LAK on r²SCAN geometries gives a Zn atom (bonded to 4 O; 2.12 Å from the defect) at an O vacancy holding two H (charge +2; as one H on metal and a hydroxyl; the missing O was bonded to 2 In and 1 Zn; nearest metals In at 2.1 Å, Zn at 2.1 Å, In at 2.2 Å, Ga at 2.9 Å and Zn at 3.4 Å) in a-InGaZnO4 (cooling rate 3 K/ps) (remark: such values missed their lab check; a learned potential made the glass) a zinc-67 quadrupolar coupling C_Q of 29.1 MHz.